Calculated properties

We ran r²SCAN on Rh<sub>3</sub>Cu<sub>2</sub>Sb (P-3m1) and found that its hyperbolic window width is 0.00 eV and its average imaginary part of the interband relative permittivity (800–2500 nm) is 31. We ran r²SCAN on CuSb (P6<sub>3</sub>/mmc) and found that its hyperbolic window width is 0.00 eV and its average imaginary part of the interband relative permittivity (800–2500 nm) is 47.